Crystal & Space group & Functional & E$_f$ [eV per atom] \\
\hline
tetragonal SrCaRu$_2$O$_6$ & #123 & SevenNet-l3i5 (machine-learned potential) & -1.7 \\